{"compound": "amorphous In-Zn-O with In:Zn = 2:1", "system": "In atom (bonded to 6 O; to 5 O without the defect; 3.96 Å from the defect) at an O vacancy holding one H (charge +1; as H on metal; the missing O was bonded to 2 In and 2 Zn; nearest metals Zn at 2.2 Å, Zn at 2.3 Å, In at 2.3 Å, In at 2.6 Å and In at 3.0 Å)", "method": "r2SCAN", "remark": "not checked against measurements; a learned potential made the glass; without the cell's charged background, about 0.2 eV higher per unit of positive charge; with the core hole its sign may differ", "In 1s binding energy shift without final-state effects, relative to the In average in the defect-free film [eV]": -0.10, "initial-state chemical shift of the In 1s XPS binding energy from the same atom's defect-free value [eV]": -0.05}
{"compound": "InGaZnO4 in the amorphous state", "system": "In atom (with a share of the trapped electrons; neighbours O at 2.17, 2.18, 2.23 and 2.28 Å; nearest metal In at 2.90 Å; 1.86 Å from the defect) at an O vacancy holding one H (charge -1; as H on metal; the missing O was bonded to 2 In and 1 Zn; nearest metals In at 1.8 Å, In at 1.9 Å, Zn at 2.2 Å, Ga at 2.8 Å and Ga at 3.0 Å)", "method": "r2SCAN", "remark": "not checked against measurements; a learned potential made the glass; the structure isn't a minimum in HSE06; it may ionize in a larger cell; metals trap two of the electrons, and in HSE06 such forms are almost never as stable as charge +1; without the cell's charged background, about 0.2 eV higher per unit of positive charge; with the core hole its sign may differ", "In 1s binding energy shift without final-state effects, relative to the In average in the defect-free film [eV]": 0.18, "initial-state chemical shift of the In 1s XPS binding energy from the same atom's defect-free value [eV]": 0.46}
{"compound": "amorphous In-Ga-O with In:Ga = 1:2", "system": "In atom (bonded to 4 O; 3.12 Å from the defect) at interstitial H (charge -1; as H on metal; nearest metals In at 1.7 Å, In at 2.3 Å, Ga at 3.0 Å, In at 3.1 Å and Ga at 3.1 Å)", "method": "r2SCAN", "remark": "not checked against measurements; a learned potential made the glass; usually not the lowest form at this charge; without the cell's charged background, about 0.2 eV higher per unit of positive charge; with the core hole its sign may differ", "In 1s binding energy shift without final-state effects, relative to the In average in the defect-free film [eV]": 0.40, "initial-state chemical shift of the In 1s XPS binding energy from the same atom's defect-free value [eV]": 0.06}
{"compound": "amorphous In-Ga-O with In:Ga = 1:5", "system": "In atom (with a share of the trapped electrons; neighbours O at 2.16, 2.16, 2.22 and 2.35 Å; nearest metal Ga at 2.66 Å; 5.17 Å from the defect) at interstitial H (charge -1; as a hydroxyl; nearest metals Ga at 2.5 Å, In at 2.7 Å, Ga at 2.7 Å, Ga at 2.9 Å and Ga at 2.9 Å)", "method": "r2SCAN", "remark": "not checked against measurements; a learned potential made the glass; metals trap two of the electrons, and in HSE06 such forms are almost never as stable as charge +1; without the cell's charged background, about 0.2 eV higher per unit of positive charge; with the core hole its sign may differ", "In 1s binding energy shift without final-state effects, relative to the In average in the defect-free film [eV]": 0.24, "initial-state chemical shift of the In 1s XPS binding energy from the same atom's defect-free value [eV]": -0.17}